At the r2SCAN level, Li2SrZrO4 [I-42m] shows an energy above hull of 76 meV/atom, a cohesive energy of 5.66 eV/atom and a density of 4.20 g/cm³.
At the r2SCAN level, Sn6In12Ag [R-3] shows a mean Bader basin volume (Ag) of 21.8 Å³, a mean Bader basin volume (In) of 26.0 Å³ and a mean Bader basin volume (Sn) of 28.1 Å³.
According to r2SCAN, Y2NiPt [Amm2] has a volume of 21.2 Å³/atom.
At the r2SCAN level, Mn4Nb3Ti [P4/mmm] shows a field gradient Vzz (Ti) of -0.44 ×10²¹ V/m², a field gradient's asymmetry (Ti) of 0.00, a quadrupole coupling size (Ti) of 2.63 MHz and a highest NQR line (Ti) of 0.563 MHz.
At the r2SCAN level, PdBa2O4 [I4/mmm] shows a formation energy of -1.98 eV/atom.
According to r2SCAN+rVV10 shifted to the HSE06 gap, BaP2F12 [P1] has an onset of direct absorption at 1 per μm of 10.73 eV, a computed onset above band gap of 0.69 eV, an onset of direct absorption at 10 per μm of 11.13 eV, a direct absorption at 589 nm of 0.00 per μm and an efficiency of an ideal solar cell 0.5 μm thick by direct absorption of 0.0 %.
According to r2SCAN, PbHgEu [P63mc] has a field gradient Vzz (Eu) of 1.12 ×10²¹ V/m², a field gradient's asymmetry (Eu) of 0.15, a quadrupole coupling size (Eu) of 24.6 MHz, a highest NQR line (Eu) of 7.34 MHz, a field gradient Vzz (Pb) of 5.39 ×10²¹ V/m² and a field gradient's asymmetry (Pb) of 0.13.
At the r2SCAN level, Ga2Zn2Ag4Mg [C2/m] shows a mean Bader basin volume (Mg) of 6.0 Å³, a mean Bader basin volume (Ag) of 19.3 Å³, a mean Bader basin volume (Zn) of 14.7 Å³ and a mean Bader basin volume (Ga) of 18.2 Å³.